Simulation summary

## RaAl2Br6 (R3)
LAK results
remark: doubtful: it includes the strain energy of another functional's geometry
E_form: -1.67 eV per atom

## MgGa2O4 (Cmcm, No. 63)
r²SCAN results
E_form: -2.27 eV per atom

## BaPt4Cd (F-43m, No. 216)
SCAN+rVV10 results
E_form: -0.56 eV per atom

## CoSn2 (I4/mcm, No. 140)
optB88-vdW results
remark: doubtful: it includes the strain energy of another functional's geometry
E_form: -0.02 eV per atom

## Al4Pb (I4/m, No. 87)
GGA-PBEsol results
E_form: 0.21 eV per atom

## Ca3YLu2Ir6 (Cmmm, No. 65)
PET-OMat-S (machine-learned potential) results
E_form: -0.52 eV per atom

## Na2YCuI5Br (P1)
PET-OMat-S (machine-learned potential) results
E_form: -1.27 eV per atom

## TaGeSi (C2/c, No. 15)
optB88-vdW results
E_form: -0.18 eV per atom

## Zr2BC (Amm2, No. 38)
r2SCAN+SOC results
E_form: -0.55 eV per atom

## Sn2Pb5Si (R3m, No. 160)
GGA-PBEsol results
E_form: 0.31 eV per atom

## ZnHg2SSe2 (Cmc21)
TM results
remark: doubtful: it includes the strain energy of another functional's geometry
E_form: -0.30 eV per atom

## Zr4AgGa (I422, No. 97)
HSE results
E_form: -0.21 eV per atom

## Cs2Rb2TeHI (Imm2, No. 44)
HSE results
E_form: -1.02 eV per atom

## Cs2Ag2HfSe3S (P1, No. 1)
LDA results
remark: doubtful: it includes the strain energy of another functional's geometry
E_form: -1.00 eV per atom

## Rb2Li2ThO4 (C2/m)
r²SCAN results
E_form: -2.46 eV per atom

## MoCd4 (Im-3m, No. 229)
MACE-MPA-0 (machine-learned potential) results
E_form: 0.52 eV per atom

## LaScNi2Ga2 (P-3m1, No. 164)
GGA-PBEsol results
E_form: -0.62 eV per atom

## RbAgMgCl4 (I4mm, No. 107)
HSE results
remark: doubtful: it includes the strain energy of another functional's geometry
E_form: -1.54 eV per atom

## Hg2Pb2SSeTe2 (Cmm2, No. 35)
LDA results
E_form: -0.13 eV per atom

## Be2CdS2Se (Cmc21, No. 36)
MS-PBEl results
E_form: -0.85 eV per atom

## ZrTa2CN2 (I4mm, No. 107)
LDA results
remark: doubtful: it includes the strain energy of another functional's geometry
E_form: -1.35 eV per atom

## Ga4AlP3Sb2 (R3m, No. 160)
r²SCAN results
E_form: -0.37 eV per atom

## Nb2Mo2V3CrC4 (I4mm, No. 107)
r²SCAN results
E_form: -0.31 eV per atom

## KNa2Au3SbAs (R3m, No. 160)
r²SCAN results
E_form: -0.50 eV per atom

## Pb3Ge7 (R3m, No. 160)
MS-PBEl results
remark: doubtful: it includes the strain energy of another functional's geometry
E_form: 0.19 eV per atom

## NiRh4Al5 (P4/m, No. 83)
r²SCAN results
E_form: -1.05 eV per atom

## Mo4ZnSiC2 (P-6m2)
optB88-vdW results
remark: doubtful: it includes the strain energy of another functional's geometry
E_form: -0.07 eV per atom

## Cd2Pb2P3Sb (C2, No. 5)
HSE results
E_form: 0.05 eV per atom

## MnCo2Pb3 (Cmmm)
SevenNet-l3i5 (machine-learned potential) results
E_form: 0.23 eV per atom

## MgGdPtGe2 (I-4m2)
r²SCAN results
E_form: -0.82 eV per atom

## In5Ga2P7 (I-4m2, No. 119)
GGA-PBEsol results
E_form: -0.25 eV per atom

## TaTiPd2Cu2Al2 (P-4m2, No. 115)
SCAN results
E_form: -0.53 eV per atom